[r2SCAN+rVV10] monoclinic Mg2BeCl6 in C2/c, No. 15: mean Bader basin volume (Mg) = 6.1 Å³, mean Bader basin volume (Be) = 1.8 Å³, mean Bader basin volume (Cl) = 34.1 Å³
[r2SCAN] CoPd2 in C2/m: field gradient Vzz (Co) = 1.07 ×10²¹ V/m², field gradient's asymmetry (Co) = 0.08, quadrupole coupling size (Co) = 10.9 MHz, highest NQR line (Co) = 2.32 MHz
[r2SCAN] monoclinic La5YN5 in C2/m, No. 12: reflectance (450 nm) = 27 %, reflectance (550 nm) = 23 %, reflectance (633 nm) = 18 %, reflectance (650 nm) = 17 %
[r2SCAN+rVV10 shifted to the HSE06 gap] C12H18N4NiO3 in P-1: refractive index at 589 nm (at 35° from a) = 1.62, refractive index at 589 nm (at 31° from c) = 1.80, refractive index at 589 nm (at 46° from b) = 2.11